First-principles data

## tetragonal KCsLiVTe4 in I-4, tetragonal
GGA-PBEsol results
direction-averaged hole mass m_h (harmonic mean): 2.060 m_e
elastic stiffness coefficient c11: 29.79 GPa
elastic stiffness coefficient c12: 11.08 GPa
elastic stiffness coefficient c13: 7.81 GPa
elastic stiffness coefficient c33: 17.84 GPa

## orthorhombic Ca2PdO4 in Cmmm, orthorhombic
vdW-DF3-opt2 results
remark: doubtful
direction-averaged hole mass m_h (harmonic mean): 1.603 m_e

## MgCu2Te2 in R-3m
TASK results
direction-averaged hole mass m_h (harmonic mean): 0.411 m_e

## Cu2InGaO4 in C2/m
EV93 results
remark: doubtful
direction-averaged hole mass m_h (harmonic mean): 2.989 m_e